First-principles data

Co2Pd3Fe intermetallic (space group Pmm2), uniaxial strain ε = -1% along [001] by PBEsol (remark: doubtful) => distance from cobalt to the furthest atom in its first coordination sphere 2.849 angstrom
FeCo2B (iron cobalt boride) (space group Pnma), (100)-plane biaxial strain: +1% by PBEsol => distance from cobalt to the furthest atom in its first coordination sphere 2.031 angstrom, out-of-plane strain ε⊥ for the (100) orientation -1.377 %
CoGaGe (cobalt gallium germanide) (space group Pnma), (001)-plane biaxial strain: -1.5% by r²SCAN => distance from cobalt to the furthest atom in its first coordination sphere 2.641 angstrom, out-of-plane strain ε⊥ for the (001) orientation 1.436 %
CoNiAl3 intermetallic (space group Imm2), (100)-plane biaxial strain: -1% by r²SCAN => distance from cobalt to the furthest atom in its first coordination sphere 2.434 angstrom, out-of-plane strain ε⊥ for the (100) orientation 0.803 %
Zr2CoGe2 (zirconium cobalt germanide) (space group C2/m), pressurized to 10 GPa by r²SCAN => distance from cobalt to the furthest atom in its first coordination sphere 2.400 angstrom, dilatation ΔV/V -5.578 %
CoPd5 intermetallic (space group Cmmm), pressurized to 7.5 GPa by r²SCAN => distance from cobalt to the furthest atom in its first coordination sphere 2.699 angstrom, dilatation ΔV/V -3.639 %
RhCo2Ni intermetallic (space group Pmm2), (001)-plane biaxial strain: -0.75% by PBEsol => distance from cobalt to the furthest atom in its first coordination sphere 2.629 angstrom, out-of-plane strain ε⊥ for the (001) orientation 0.608 %